Task: estimate the r2SCAN result for Ti6AlSn (space group No. 187).
Answer: shear modulus μ 39 GPa and E 106 GPa

Q: What does r2SCAN+rVV10 with HSE06 band edges give for cubic ScPd3(100) deposited on cubic PbSe(100) (remark: this method failed a lab check: a barrier's change between two metals on one substrate)?
A: The p-type Schottky barrier height is 0.426 eV.

Task: estimate the HSE06 + SOC result for the interface of AlP0.9375As0.0625 with Ga0.1875Al0.8125P (substrate: GaP(001)).
Answer: conduction-band offset (Ga0.1875Al0.8125P minus AlP0.9375As0.0625) 0.118 eV, valence-band offset (AlP0.9375As0.0625 minus Ga0.1875Al0.8125P) -0.0454 eV, computed Eg(AlAs0.0625P0.9375) 2.14 eV and computed Eg(Al0.8125Ga0.1875P) 2.21 eV

Q: What does r2SCAN+rVV10 give for cubic Rh(100) on a cubic InAs(100) substrate?
A: The d_min (film–substrate) is 2.40 Å and the interfacial dipole energy is -0.520 eV.

Task: estimate the r2SCAN+rVV10 result for hexagonal MoP(0001) on a rhombohedral LaAlO3(10-11) substrate, fit 4.
Answer: d_min (film–substrate) 2.12 Å and interfacial dipole energy 1.04 eV

Q: What does r2SCAN+rVV10 give for orthorhombic Ni2Si(101) on a tetragonal NiF2(110) substrate?
A: The d_min (film–substrate) is 1.74 Å and the interfacial dipole energy is -0.790 eV.

Task: estimate the r2SCAN+rVV10 result for Cmcm TiSi2(010) on F-43m BeS(110).
Answer: d_min (film–substrate) 2.39 Å and interfacial dipole energy -0.560 eV

Q: What does r2SCAN+rVV10 with HSE06 band edges give for the orthorhombic BiGaO3(001)/tetragonal Cu2ZnSnS4(100) interface?
A: The valence-band offset (BiGaO3 minus Cu2ZnSnS4) is -1.49 eV and the conduction-band offset (BiGaO3 minus Cu2ZnSnS4) is 0.125 eV.

Q: What does r2SCAN+rVV10 give for orthorhombic Ir3Si4(100) on a hexagonal CdS(10-10) substrate (remark: this method failed a lab check: work of separation)?
A: The interface separation energy is 1.28 J/m^2.

Task: estimate the r2SCAN+rVV10 with HSE06 band edges result for the trigonal Li2ZrF6(10-10)/tetragonal SnO2(100) interface, fit 2.
Answer: valence-band offset (Li2ZrF6 minus SnO2) -2.84 eV and conduction-band offset (Li2ZrF6 minus SnO2) 3.29 eV

Q: What does r2SCAN+rVV10 give for cubic HoAs(100) on a W(110) (Im-3m) substrate, fit 4?
A: The interface separation energy is 2.55 J/m^2, the d_min (film–substrate) is 2.55 Å and the contact potential difference Φ(HoAs) − Φ(W) is -0.948 eV.

Task: estimate the r2SCAN result for Mn3Co4Ga (space group No. 139).
Answer: ΔEf -0.2 eV/atom